NbTiO4 in Pmn21, no. 31 | DFT-PBE | density of states within about 0.4 eV of the Fermi energy: 0.419 states/eV per atom
cubic BiRbO3, in the CsBiO3 lattice | DFT-PBE | density of states within about 0.2 eV of the Fermi energy: 0.498 states/eV per atom
SnGeS2Se2 in Pm, no. 6 | PBE+D3(BJ) | lattice parameter a: 5.868 angstrom | lattice constant b: 3.635 angstrom | c-axis length: 6.309 angstrom | mass per unit volume: 5.102 g cm⁻³ | mean nearest-neighbor separation: 2.528 angstrom | angle between the a and c axes of the conventional cell: 90.11 deg
NbCu in P-6m2 | SevenNet-0 (machine-learned potential) | E_form: 0.26 eV/atom
ZnMnTe2 in Cm, no. 8, +1.5% equibiaxial strain in (010), other strain components zero | rev-vdW-DF2+U | highest spin magnetic moment among all atomic sites: 4.543 μB
AlB3N4 in Pmm2 | HSE06@PBE | theoretical smallest direct gap: 4.382 eV
Ti3ZrSi3Ge in Pm, no. 6, +1.2% biaxial strain parallel to (001) | DFT (r2SCAN) | lattice parameter a: 5.174 angstrom | lattice constant b: 3.744 angstrom | c-axis length: 6.631 angstrom | mass per unit volume: 5.064 g cm⁻³ | mean nearest-neighbor separation: 2.548 angstrom | distance from zirconium to the closest atom in its first coordination shell: 2.658 angstrom
Zn23Gd6Ge in Fm-3m, no. 225 | PBE+U | highest spin magnetic moment among all atomic sites: 6.930 μB